First-principles data

optB88-vdW//r2SCAN+rVV10 predicts that H2 adsorbed on a full inhibitor layer of benzotriazole (bound by benzotriazole + OH* → C6H4N3* + H2O; 2.1 per nm²) on amorphous SiO2 with 4.1 OH per nm² (1.45 nm² cell) (remark: r2SCAN+rVV10 missed its lab check on layers' densities and losses; one patch of a glass that a learned potential made; the slab has a lower form) has an adsorption energy for molecular (undissociated) adsorption, negative if favorable of -0.13 eV.